Computed values

## cubic VFe$_{2}$Cd [Fm-3m]
DFT (PBEsol) results
remark: doubtful
elastic-constant Debye temperature T$_{D}$: 346.6 K